PBEsol + Landauer transport predicts that Ni-doped Σ5 (310)[001] symmetric tilt grain boundary in fcc Rh (substitutional solute on the Rh site, 4.38 atoms nm⁻²) (remark: the same calculation in r2SCAN missed its lab check on pure metals' clean boundaries; the functionals differ widely on the added resistance; what a magnetic solute adds depends strongly on the functional; the functionals differ on the solute's moment; may not be converged; its magnetic state is unsure) has a spin-up specific resistance of 1.01 fΩ m² and an AR_↓ of 1.01 fΩ m².

LDA + Landauer transport gives Mn impurity at the hcp Ru (11-21)[1-100] symmetric tilt GB (substitutional solute on the Ru site, 1.19 atoms nm⁻²) (remark: the same calculation in r2SCAN missed its lab check on pure metals' clean boundaries; the functionals differ widely on the added resistance; what a magnetic solute adds depends strongly on the functional; may not be converged) a spin-up specific resistance of 0.832 fΩ m² and an AR_↓ of 0.853 fΩ m².

r2SCAN + Landauer transport gives the Σ33 (714)[11-2] symmetric tilt grain boundary in CsCl-type RuAl (remark: this method missed its lab check on pure metals' clean boundaries) a spin-up specific resistance of 2.52 fΩ m² and an AR_↓ of 2.22 fΩ m².

r2SCAN + Landauer transport predicts that Mn at the (221)[1-10] Σ9 STGB of fcc Cu (substitutional solute on the Cu site, 5.21 atoms nm⁻²) (remark: this method missed its lab check on pure metals' clean boundaries; what a magnetic solute adds depends strongly on the functional; may not be converged) has a spin-up specific resistance of 0.482 fΩ m² and an AR_↓ of 0.937 fΩ m².

PBEsol + Landauer transport predicts that Mn at the Σ7 (321) symmetric tilt boundary with a [-111] tilt axis in fcc iridium (substitutional solute on the Ir site, 3.62 atoms nm⁻²) (remark: the same calculation in r2SCAN missed its lab check on pure metals' clean boundaries; what a magnetic solute adds depends strongly on the functional; may not be converged) has a spin-up specific resistance of 1.58 fΩ m² and an AR_↓ of 1.77 fΩ m².

PBEsol + Landauer transport gives Mn at the Σ5 symmetric tilt GB in bcc Mo with boundary plane (310) and tilt axis [001] (substitutional solute on the Mo site, 1.27 atoms nm⁻²) (remark: the same calculation in r2SCAN missed its lab check on pure metals' clean boundaries; the functionals differ widely on the added resistance; what a magnetic solute adds depends strongly on the functional; the functionals differ on the solute's moment; may not be converged) a spin-up specific resistance of 1.45 fΩ m² and an AR_↓ of 1.29 fΩ m².

LDA + Landauer transport gives the Σ5 (210) twin boundary in B20 CoSi (remark: the same calculation in r2SCAN missed its lab check on pure metals' clean boundaries; sensitive to the cell, as the crystal has few channels; its magnetic state is unsure) a spin-up specific resistance of 62.2 fΩ m² and an AR_↓ of 62.2 fΩ m².